First-principles data

compound; system; method; remark; result
Ge(100)-(2×1), with one H on each dimer atom; SiH2Cl2 adsorbed, 1.28 nm² cell, gas at 10 Pa; transition-state theory on ωB97M-V//r2SCAN+rVV10; not checked against measurements; log₁₀ of the equilibrium fractional surface coverage of the undissociated molecule at 250 °C, reactions excluded -8.4
bare C54-TiSi2(001); "tricarbonyl(trimethylenemethane)ruthenium adsorbed on a full inhibitor layer of acetic acid (bound by AcOH → C2H3O2* + H*; 3.2 per nm²), 1.57 nm² cell, gas at 10 Pa"; transition-state theory on r2SCAN+rVV10; "not checked against measurements; the slab has a lower form; with estimated vibrations"; log₁₀ of the equilibrium fractional surface coverage of the undissociated molecule at 250 °C, reactions excluded -9.1
bare (0001) face of ruthenium; "tetrakis(ethylmethylamido)hafnium adsorbed on a full inhibitor layer of ethanol (bound by EtOH → C2H5O* + ½ H2; 5.7 per nm²), 1.57 nm² cell, gas at 10 Pa"; transition-state theory on r2SCAN+rVV10; "not checked against measurements; with estimated vibrations"; log₁₀ of the equilibrium fractional surface coverage of the undissociated molecule at 250 °C, reactions excluded -10.6
a-TiO2 (4.1 OH/nm²); acetylacetone (enol) adsorbed, 1.46 nm² cell, gas at 10 Pa; transition-state theory on optB88-vdW//r2SCAN+rVV10; "not checked against measurements; one patch of a glass that a learned potential made"; log₁₀ of the equilibrium fractional surface coverage of the undissociated molecule at 250 °C, reactions excluded -3.5
bare W(110); "WCl5 adsorbed on a full inhibitor layer of (dimethylamino)trimethylsilane (bound by SiMe3(NMe2) → SiC5H14N* + ½ H2; 2.0 per nm²), 1.48 nm² cell, gas at 10 Pa"; transition-state theory on rev-vdW-DF2//r2SCAN+rVV10; "not checked against measurements; the inhibitors move aside, over an unknown barrier; with estimated vibrations"; log₁₀ of the equilibrium fractional surface coverage of the undissociated molecule at 400 °C, reactions excluded 0.0
bare (110) face of molybdenum; "MoCl5 adsorbed on a full inhibitor layer of butylamine (bound by BuNH2 → C4H10N* + ½ H2; 5.9 per nm²), less one molecule per cell,, 1.54 nm² cell, gas at 10 Pa"; transition-state theory on rev-vdW-DF2//r2SCAN+rVV10; "not checked against measurements; it binds more strongly between the inhibitors; the adsorbed precursor is ionized, so this holds only at about one per cell; with estimated vibrations"; log₁₀ of the equilibrium fractional surface coverage of the undissociated molecule at 400 °C, reactions excluded -2.0
bare Co(0001); tetrakis(dimethylamido)molybdenum adsorbed, 0.84 nm² cell, gas at 10 Pa; transition-state theory on rev-vdW-DF2//r2SCAN+rVV10; "this method missed its lab check on desorption; crowded by its periodic images"; log₁₀ of the equilibrium fractional surface coverage of the undissociated molecule at 250 °C, reactions excluded 0.0
bare Cu(111); "(cyclopentadienyl)tris(dimethylamido)hafnium adsorbed on a full inhibitor layer of 1,3-dimethylimidazol-2-ylidene (bound by IMe → C5H7N2* + ½ H2; 3.4 per nm²), less one molecule per cell,, 1.48 nm² cell, gas at 10 Pa"; transition-state theory on optB88-vdW//r2SCAN+rVV10; "not checked against measurements; with estimated vibrations"; log₁₀ of the equilibrium fractional surface coverage of the undissociated molecule at 250 °C, reactions excluded -5.3
bare RuO2(110); aniline adsorbed, 1.18 nm² cell, gas at 10 Pa; transition-state theory on rev-vdW-DF2//r2SCAN+rVV10; "this method missed its lab check on desorption; its electronic state is in doubt; r2SCAN+rVV10's magnetism here may be an artefact"; log₁₀ of the equilibrium fractional surface coverage of the undissociated molecule at 250 °C, reactions excluded 0.0
Si(100)-(2×1), with one H on each dimer atom; PCl3 adsorbed, 1.18 nm² cell, gas at 10 Pa; transition-state theory on rev-vdW-DF2//r2SCAN+rVV10; not checked against measurements; log₁₀ of the equilibrium fractional surface coverage of the undissociated molecule at 250 °C, reactions excluded -9.5
a-Al2O3 (7.2 OH/nm²); "MoCl5 adsorbed on a full inhibitor layer of hexanethiol (bound by HexSH + OH* → C6H13S* + H2O; 4.5 per nm²), 1.11 nm² cell, gas at 10 Pa"; transition-state theory on optB88-vdW//r2SCAN+rVV10; "not checked against measurements; one patch of a glass that a learned potential made; the adsorbed precursor has a lower state, perhaps behind a barrier; the slab has a lower form; with estimated vibrations"; log₁₀ of the equilibrium fractional surface coverage of the undissociated molecule at 400 °C, reactions excluded -8.2
a-SiO2 (4.1 OH/nm²); isopropanol adsorbed, 1.45 nm² cell, gas at 10 Pa; transition-state theory on optB88-vdW//r2SCAN+rVV10; "not checked against measurements; one patch of a glass that a learned potential made; the slab has a lower form"; log₁₀ of the equilibrium fractional surface coverage of the undissociated molecule at 250 °C, reactions excluded -2.0
NH2/NH-terminated amorphous Si3N4 (4.3 NH2/nm², 4.3 NH/nm²); "(1,3-cyclohexadiene)(p-cymene)ruthenium adsorbed on a full inhibitor layer of acetylacetone (enol) (bound by Hacac + NH2* → C5H7O2* + NH3; 3.4 per nm²), less one molecule per cell,, 1.16 nm² cell, gas at 10 Pa"; transition-state theory on r2SCAN+rVV10; "not checked against measurements; crowded by its periodic images; one patch of a glass that a learned potential made; the slab has a lower form; with estimated vibrations"; log₁₀ of the equilibrium fractional surface coverage of the undissociated molecule at 250 °C, reactions excluded -7.5
Cu2O(100) with 5.6 bridging OH per nm² (a model of copper's native oxide); "tricarbonyl(trimethylenemethane)ruthenium adsorbed on a full inhibitor layer of acetic acid (bound by AcOH + OH* → C2H3O2* + H2O; 5.6 per nm²), less one molecule per cell,, 1.43 nm² cell, gas at 10 Pa"; transition-state theory on r2SCAN+rVV10; "not checked against measurements; with estimated vibrations"; log₁₀ of the equilibrium fractional surface coverage of the undissociated molecule at 250 °C, reactions excluded -7.7
TiN (100), bare; TiCl4 adsorbed, 1.16 nm² cell, gas at 10 Pa; transition-state theory on rev-vdW-DF2//r2SCAN+rVV10; not checked against measurements; log₁₀ of the equilibrium fractional surface coverage of the undissociated molecule at 250 °C, reactions excluded 0.0
a-HfO2 (6.7 OH/nm²); HfI4 adsorbed, 1.19 nm² cell, gas at 10 Pa; transition-state theory on optB88-vdW//r2SCAN+rVV10; "not checked against measurements; one patch of a glass that a learned potential made"; log₁₀ of the equilibrium fractional surface coverage of the undissociated molecule at 250 °C, reactions excluded 0.0